crystal & symmetry & case & functional & result \\
\hline
Ag$_4$CuNiSb$_2$ & #25 & - & DFT (r2SCAN) & density of states within about 0.2 eV of the Fermi level 0.311 states/eV per atom \\
ordered Ta$_{0.5}$Nb$_{0.5}$N & #44 & under biaxial strain of +0.8% in the (001) plane & PET-OMat-S (machine-learned potential) & energy relative to the unstrained cell 3.234 meV/atom; mean in-plane stress, positive in tension 5.788 GPa \\
hexagonal Cu₉CeMg₂ & P6₃/mmc & -2% biaxial strain parallel to (112̄0) & MACE-MPA-0 (machine-learned potential) & volume 14.7 Å³ per atom \\
cubic diamond (C) & - & - & DFT-LDA & energy relative to the P63/mmc structure -17.46 meV/atom \\